Computed values

Formula  Space group  Functional  Result
K1 N1 O1  P-1, #2  DFT-r2SCAN  static relative permittivity 5.9
Pd1 Se1 Te1  P-3m1, #164  linear response in PBEsol  electron-phonon mass enhancement parameter λ 0.50
potassium dicyanamide  P21/m, #11  HSE06+D3  calculated smallest valence-to-conduction band separation at the same k-point 4.51 eV; density ρ 2.23 g/cc
CuSe  F-43m  PBEsol, quasi-harmonic to first order  average linear thermal expansion coefficient at 300 K (PBEsol) 4.7 ppm/K; linear thermal expansivity α averaged from 300 K to 1000 K using the PBEsol functional 5.6 ppm/K; PBEsol Grüneisen parameter γ at 300 K 0.56; thermal pressure coefficient αK_T at 300 K (PBEsol) 1.13 MPa/K